Simulation summary

Crystal & Symmetry & Case & Functional & Remark & Result \\
\hline
low-pressure magnesium boron nitride & - & As at the N position (5-fold site), 1 of 24 replaced & DD-PBE0 & - & computed width of the largest electronic gap close to E$_F$ 1.931 eV; computed gap between the highest occupied and lowest unoccupied levels 1.931 eV \\
PbMgSe$_2$ & No. 12 & Br at the Se position (next to 3 Mg and 3 Pb), 1 of 16 replaced & GGA-PBEsol & doubtful: it relaxed to a cell whose proportions differ from the given one's by over 8% & computed width of the largest electronic gap close to E$_F$ 0.579 eV; computed gap between the highest occupied and lowest unoccupied levels 0.000 eV \\
ZnRuFeBa$_3$O$_9$ & No. 156 & - & r²SCAN & not the ground state & crystallographic density D$_x$ 6.720 g/cm3; mean NN distance 2.095 angstrom; lattice constant a 5.653 angstrom; lattice parameter c 6.949 angstrom; mean separation ⟨d⟩ between ruthenium and its 6 closest neighbors 1.963 angstrom; mean separation ⟨d⟩ between iron and its 6 closest neighbors 1.936 angstrom \\
TiNbCo4 & C2/m & neutral N interstitial, 36-atom cell, from the pure elements & r²SCAN & doubtful: it includes the strain energy of another functional's geometry & E$_f$ -0.42 eV \\
InBa$_4$O & No. 88 & - & HSE & - & computed VBM–CBM gap 0.00 eV \\
MgBi2F12 & P-1 & sheet, 1 layer & HSE06+D3 & - & computed smallest valence-to-conduction band gap at the same k-point 4.981 eV \\
CaYZn10 & Pmmm & neutral Zn vacancy (site 2 of 5), 24-atom cell & GGA-PBEsol & - & D(E) averaged from about 0.4 eV below to about 0.4 eV above E$_F$ 0.357 states/eV per atom \\
Au8Ag3 & C2/m & (100) surface, 8.8 Å film & GGA-PBEsol & - & D(E) averaged from about 0.2 eV below to about 0.2 eV above E$_F$ 0.299 states/eV per atom \\
HfGe & - & (001) film, about 10 Å thick, with Ni for the outermost Ge & GGA-PBEsol & - & WF 4.06 eV \\
GaTi$_4$C$_2$Se & No. 187 & (11$\bar{2}$0)-oriented surface, thickness t = 7.8 Å & GGA-PBEsol & - & WF 3.51 eV \\
Ni$_4$Mg$_3$P$_4$ & No. 12 & neutral B interstitial defect, 33-site supercell, all Δμ = 0 relative to the elemental phases & SOGGA & doubtful: it includes the strain energy of another functional's geometry & E$_f$ 1.45 eV \\
V$_3$Te$_2$ & No. 139 & - & LDA & - & computed VBM–CBM gap 0.00 eV \\
CuLaMgAsP & No. 8 & - & vdW-DF2 & - & directional harmonic mean hole mass ⟨1/m$_h$*⟩⁻¹ 0.421 mₑ \\
PtCoNb$_2$Ge$_2$ & No. 26 & - & SevenNet-l3i5 (machine-learned potential) & - & S-wave velocity of the polycrystalline material 2.430 km/s; elastic Debye temperature θ$_D$ 327.9 K \\
K$_3$BP$_2$ & No. 15 & (110)-oriented surface, thickness t = 12.3 Å & HSE & - & mean NN distance 2.446 angstrom; film thickness (nucleus to nucleus) 10.66 angstrom; minimum nearest-neighbour distance 1.762 angstrom \\
Sn$_2$Hf$_3$S$_3$Se$_7$ & No. 156 & neutral S-site vacancy (site 2 of 3), 45-site supercell, all Δμ = 0 relative to the elemental phases & r2SCAN+D3(BJ) & - & E$_f$ 4.63 eV \\